Computed values

formula & symmetry & theory & result \\
\hline
Ti6NiIn2 & P-62m & r²SCAN & slope of ln(magnetic moment) vs. ln(volume) 1.83; bulk modulus 110 GPa \\
La3CeNd2N6 & C2/m & r²SCAN & average interband ε₂ between 800 and 2500 nm 4.9 \\
CsReO2F4 & P-421m & r2SCAN+rVV10 & shortest Re–O bond length 1.70 Å; shortest Re–F bond length 1.87 Å; shortest Cs–F bond length 2.84 Å \\
manganese molybdate (MnMoO4) & I-4 & r2SCAN+U+rVV10 & electron effective mass in the ab plane 4.8 m0; c-axis electron effective mass 2.7 m0 \\
NaGeOsO5 & C2/c & r²SCAN & average volume per atom 12.1 Å³ per atom \\
HfPd5Al4 & P4/mmm & r²SCAN & average volume per atom 14.9 Å³ per atom \\
Fe5IrPt2 & I4/mmm & r²SCAN & CIELAB lightness L* 79; a* coordinate in CIELAB color space -1; CIELAB b* 3; CIELAB chroma 3 \\
Li3InU3Se8 & R-3m & r²SCAN & shortest In–Se bond length 2.81 Å; shortest Li–Se bond length 2.85 Å; shortest U–Se bond length 2.90 Å \\
Sr2GaSiP & P21/m & r2SCAN+rVV10 & me* along b 0.28 m0; conduction-band effective mass at 19° from [101] 0.44 m0; conduction-band effective mass at 5° from [10−1] 1.3 m0 \\
ordered Rb0.5K0.5Te & P-62m & r2SCAN+rVV10 & computed energy gap 0.54 eV \\
NaV3F10 & C2/c & r2SCAN+U & E_VBM − E_VBM(opposite spin) 3.26 eV; CBM offset between the two spin channels 1.32 eV \\
CuNpF6 & P-1 & r²SCAN & effective valence band density of states (300 K) 2.5e+20 per cm³; energy separation to the next valence band of the same spin 0.08 eV; energy offset to the valence-band maximum of the other spin channel 1.26 eV \\
V3W3Si2 & R32 & r²SCAN & bandgap calculated with spin–orbit coupling (SOC) 0.00 eV \\
CoRu3Ir12 & P4/mmm & r²SCAN & largest magnetic moment from the spin density integrated over an atomic sphere 2.03 μ_B \\
Sc4Rh2In5 & P2/m & r²SCAN & imaginary part of the interband dielectric function at 3 eV 13; imaginary part of the interband dielectric function at 5 eV 7.9 \\
Cu2MgSiSeS3 & Cm & r²SCAN & me* along b 0.25 m0; electron effective mass in a direction tilted 19 degrees from the a axis 0.27 m0; effective mass of electrons at an angle of 19° to the normal of the ab plane 0.31 m0 \\